{"formula": "LiLaMg2", "sg": "Fm-3m", "case": "(311) surface", "xc": "r²SCAN", "surface formation energy [J m-2]": 0.8}
{"formula": "Ti3Ru3SiP2", "sg": "P-62m, hexagonal", "xc": "r2SCAN+rVV10", "ρ [g/cm^3]": 7.20, "energy above the convex hull of competing phases [meV/atom]": 21, "energy of cohesion [eV atom⁻¹]": 6.28, "D(E_F) [per eV per atom]": 0.59}
{"formula": "K5CaCu5O6", "sg": "C2/m, monoclinic", "case": "temperature: 300", "xc": "Boltzmann equation in PET-MAD, on a structure that the potential relaxed and DFT didn't", "MLIP-BTE ⟨κ_lat⟩ at 300 K [W/(m·K)]": 1.86, "highest principal lattice thermal conductivity at 300 K from the Peierls–Boltzmann equation with a machine-learned force field [W/(m·K)]": 2.26, "lowest directional lattice thermal conductivity at 300 K from the Boltzmann transport equation with a machine-learning interatomic potential [W/(m·K)]": 1.49, "κ_L anisotropy (max/min) at 300 K from the phonon BTE with an ML potential": 1.51, "average isotopically pure lattice thermal conductivity at 300 K (BTE, machine-learning potential) [W/(m·K)]": 1.86, "mean ratio of phonon linewidth to phonon frequency at 300 K from the Boltzmann equation with MLIP force constants [%]": 2.73}
{"formula": "Si3N4", "sg": "R3c, rhombohedral", "xc": "r²SCAN", "magnetic moment per atom [μB per atom]": 0.0}
{"formula": "CoGa4N5", "sg": "P3m1, trigonal", "xc": "r²SCAN", "V/N [Å³ per atom]": 11}
{"formula": "Ag2ZnSnTe4", "sg": "I-4, tetragonal", "case": "temperature: 600, bands: hse06, carriers: holes, doping: 19", "xc": "perturbation theory (r2SCAN)", "ion-clamped dielectric constant passed to AMSET": 11.2}
{"formula": "Pt4SnS6", "sg": "R-3m, rhombohedral", "case": "(0001) face", "xc": "r2SCAN+rVV10", "ionization potential [eV]": 4.9}
{"formula": "Y2Cr3O12", "sg": "C222", "xc": "r²SCAN", "calculated E_gap [eV]": 2.5}
{"formula": "schafarzikite-type MgSb2O4", "case": "temperature: 900, bands: hse06, carriers: holes, doping: 19", "xc": "AMSET without the carriers' screening of phonons (r2SCAN's bands fitted to HSE06's, with spin-orbit coupling)", "AMSET hole drift mobility at T = 900 K [cm²/(V s)]": 1, "hole drift mobility along the second-best axis at T = 900 K from AMSET [cm²/(V s)]": 1, "POP share of the total hole scattering rate at 900 K (pure crystal) [%]": 98, "1/τ_POP (holes, pure crystal, 900 K) [per ps]": 672.7, "μ_p from AMSET at 900 K and 10¹⁹ holes/cm³ [cm²/(V s)]": 1, "AMSET electrical conductivity at 900 K for a hole concentration of 10¹⁹ cm⁻³ [S/cm]": 2}
{"formula": "CsPrCuTe3", "sg": "Cmcm, orthorhombic", "case": "(110) face", "xc": "r2SCAN+rVV10", "surface formation energy [J m-2]": 0.4}
{"formula": "AsP7", "sg": "R3, rhombohedral", "xc": "HSE", "E_f [eV atom⁻¹]": 0.1}
{"formula": "Ag4CuI5", "sg": "C2/m, monoclinic", "xc": "r²SCAN", "ε_elec from r2SCAN": 4.94}
{"formula": "ZrMo2N4", "sg": "Cc, monoclinic", "case": "(111) face", "xc": "r²SCAN", "remark": "may be polar", "surface formation energy [J m-2]": 2.6}
{"formula": "LiMg2B4", "sg": "R-3m", "xc": "rev-vdW-DF2", "calculated E_gap [eV]": 0.0}
{"formula": "NbMo2Tc3", "sg": "P-3m1, trigonal", "case": "(10-11) face", "xc": "r2SCAN+rVV10", "vacuum work function [eV]": 4.3}
{"formula": "perovskite BiInO3", "sg": "Pna21, orthorhombic", "xc": "HSEsol", "calculated smallest direct band-gap energy E_g,dir [eV]": 4.31, "ρ [g/cm^3]": 8.99, "energy above the convex hull of competing phases [meV/atom]": 34}